rSCAN run on CdGeTeO6 (#163) (remark: doubtful: it includes the strain energy of another functional's geometry) finished: relative energy E_rel (reference: P312 ordering) = -0.283 meV per atom
TM run on VTaSnS6 (#162) (remark: not the ground state; doubtful: it includes the strain energy of another functional's geometry) finished: relative energy E_rel (reference: P312 ordering) = 24.99 meV per atom
LDA run on RhIrSrO6 (#163) (remark: doubtful: it includes the strain energy of another functional's geometry) finished: relative energy E_rel (reference: P312 ordering) = 0.397 meV per atom
WC run on Au7PdCu (#162) (remark: doubtful: it includes the strain energy of another functional's geometry) finished: relative energy E_rel (reference: P312 ordering) = 7.189 meV per atom
PBEsol run on BiCaCsBr6 (#162) finished: relative energy E_rel (reference: P312 ordering) = 59.85 meV per atom
HSE06 run on CsGeSbI6 (#162) finished: relative energy E_rel (reference: P312 ordering) = 59.76 meV per atom
BEEF-vdW run on BaCuO6I (P-31m) (remark: doubtful: it includes the strain energy of another functional's geometry) finished: relative energy E_rel (reference: P312 ordering) = 317.9 meV per atom
rSCAN run on BiPtBaO6 (#162) (remark: doubtful: it includes the strain energy of another functional's geometry) finished: relative energy E_rel (reference: P312 ordering) = 15.27 meV per atom
optB88-vdW run on LaIrSbO6 (P-31m) (remark: doubtful: it includes the strain energy of another functional's geometry) finished: relative energy E_rel (reference: P312 ordering) = 42.23 meV per atom
LDA run on PbFeTeO6 (#162) (remark: doubtful: it includes the strain energy of another functional's geometry) finished: relative energy E_rel (reference: P312 ordering) = 161.9 meV per atom
HSE06 run on RbCrVCl6 (P-31m) (remark: doubtful: it includes the strain energy of another functional's geometry) finished: relative energy E_rel (reference: P312 ordering) = -7.711 meV per atom
Hartree-Fock run on TiCaSeO6 (#163) (remark: doubtful: it includes the strain energy of another functional's geometry) finished: relative energy E_rel (reference: P312 ordering) = -4.140 meV per atom
BLYP run on MnYCsCl6 (#162) (remark: doubtful: it includes the strain energy of another functional's geometry) finished: relative energy E_rel (reference: P312 ordering) = 76.46 meV per atom
HSE06+D3(BJ) run on SnNbHfS6 (#162) (remark: doubtful: it includes the strain energy of another functional's geometry) finished: relative energy E_rel (reference: P312 ordering) = -0.932 meV per atom
LDA+U run on VBaAsO6 (#163) (remark: doubtful: it includes the strain energy of another functional's geometry) finished: relative energy E_rel (reference: P312 ordering) = -0.041 meV per atom
vdW-DF-cx run on ZrYSbO6 (#162) (remark: doubtful: it includes the strain energy of another functional's geometry) finished: relative energy E_rel (reference: P312 ordering) = -5.866 meV per atom
N12 run on OsMoKO6 (#163) (remark: doubtful: it includes the strain energy of another functional's geometry) finished: relative energy E_rel (reference: P312 ordering) = -0.032 meV per atom
WC run on BaPtTeS6 (P-31c) (remark: doubtful: it includes the strain energy of another functional's geometry) finished: relative energy E_rel (reference: P312 ordering) = 0.142 meV per atom
PBEsol+D3(BJ) run on CuSrTeO6 (#162) (remark: doubtful: it includes the strain energy of another functional's geometry) finished: relative energy E_rel (reference: P312 ordering) = 243.3 meV per atom
PBEsol0 run on CaRbSbBr6 (#162) (remark: doubtful: it includes the strain energy of another functional's geometry) finished: relative energy E_rel (reference: P312 ordering) = 68.05 meV per atom
HSE06 run on BaIrAlO6 (P-31c) (remark: doubtful: it includes the strain energy of another functional's geometry) finished: relative energy E_rel (reference: P312 ordering) = -1.208 meV per atom
r2SCAN run on PtRbO6I (#163) finished: relative energy E_rel (reference: P312 ordering) = 0.004 meV per atom
HSE06 run on PtLiRbF6 (#162) (remark: doubtful: it includes the strain energy of another functional's geometry) finished: relative energy E_rel (reference: P312 ordering) = 731.9 meV per atom
rSCAN run on HfSnPtS6 (P-31m) (remark: doubtful: it includes the strain energy of another functional's geometry) finished: relative energy E_rel (reference: P312 ordering) = -39.54 meV per atom
TM run on BaRuPtO6 (P-31m) (remark: doubtful: it includes the strain energy of another functional's geometry) finished: relative energy E_rel (reference: P312 ordering) = 18.06 meV per atom